Simulation summary

A neutral v$_{\mathrm{I}}$ center in rock-salt sodium iodide (Na-rich case, periodic cell with 32 atoms) was studied in PBE+D3(BJ), where its defect formation energy equals 1.00 eV.
A neutral v$_{\mathrm{In}}$ center in zinc-blende indium antimonide (space group F$\bar{4}$3m, cubic) (In-rich case, periodic cell with 32 atoms) was studied in PET-MAD-S 1.6 (machine-learned potential), where its defect formation energy equals 2.79 eV.
Within r2SCAN meta-GGA, a neutral v$_{\mathrm{Ta}}$ center in ferroelectric lithium tantalate (space group R3c, rhombohedral) (40-atom cell, chemical potentials of the pure elements) is found to have a defect formation energy of 19.19 eV.
Within MACE-MPA-0 (machine-learned potential), a neutral v$_{\mathrm{H}}$ center (14-fold site) in La$_2$H$_5$ (space group I4$_1$/amd, tetragonal) (La-rich case, periodic cell with 28 atoms) is found to have a defect formation energy of -0.36 eV.
A neutral v$_{\mathrm{In}}$ center (site 5 of 6) in In$_6$AlPAs$_6$ (space group P1, triclinic) (28-atom cell, chemical potentials of the pure elements) was studied in MACE-MPA-0 (machine-learned potential), where its defect formation energy equals 2.31 eV.
Within PET-OMat-S (machine-learned potential), a neutral S-on-Ni antisite in NiCo2S4 (space group I41/amd) (28-atom cell, from the pure elements) is found to have a defect formation energy of 2.56 eV.
A neutral v$_{\mathrm{Zn}}$ center (site 1 of 5) in Mg$_2$Zn$_5$O$_7$ (space group R3m, rhombohedral) (42-atom cell, chemical potentials of the pure elements) was studied in PET-OMat-S (machine-learned potential), where its defect formation energy equals 5.26 eV.
Within MACE-MPA-0 (machine-learned potential), a neutral v$_{\mathrm{N}}$ center (site 1 of 4) in ordered In$_{0.25}$Al$_{0.75}$N (space group P3m1, trigonal) (32-atom cell, chemical potentials of the pure elements) is found to have a defect formation energy of 5.17 eV.
Within DFT (PBEsol), the neutral Si vacancy (next to 3 Pt, 5 Re and 1 Ru) in Re2RuPtSi2 (space group Pmn2_1) (24-atom supercell, elemental reference states) is found to have a defect formation energy of 2.74 eV.
A neutral Ga$_{\mathrm{Zn}}$ center in defect chalcopyrite zinc gallium telluride (space group I$\bar{4}$, tetragonal) (35-atom cell, chemical potentials of the pure elements) was studied in PET-OMat-S (machine-learned potential), where its defect formation energy equals 0.48 eV.
A neutral v$_{\mathrm{O}}$ center in rutile molybdenum dioxide (O-rich case, periodic cell with 24 atoms) was studied in DFT (PBE) (remark: doubtful), where its defect formation energy equals 4.10 eV.
Within optB88-vdW, a neutral N vacancy in Ta4CN (space group P-3m1) (24-atom cell, from the pure elements) (remark: doubtful: it includes the strain energy of another functional's geometry) is found to have a defect formation energy of 3.52 eV.